First-principles data

compound, space group, method, result
YHf2Cu6, P6/mmm, DFT (r2SCAN), calculated fundamental gap including spin–orbit effects 0.00 eV
Na2MgInF7, Pnma, DFT (r2SCAN), unsigned quadrupole coupling constant (QCC) of In 140 MHz; highest zero-field quadrupole resonance frequency of the In nuclei 22.3 MHz
TiNiIr2, P4/mmm, DFT (r2SCAN), σ_abs/V for a small spherical nanoparticle in water at λ = 400–700 nm 6.2 μm²/μm³; σ_abs/V for a small spherical nanoparticle in water at λ = 700–1350 nm 3.0 μm²/μm³
Cu2HgGeTe2Se2, Fmm2, r²SCAN+rVV10, colour parameter L* 64; color coordinate a* 0.00; CIELAB b* 0.00; metric chroma C*ab 0.00